Computed values

1. calcium zinc oxide Ca3ZnO4 (space group P63mc): r2SCAN magnetic moment per atom 0.00 Bohr magnetons per atom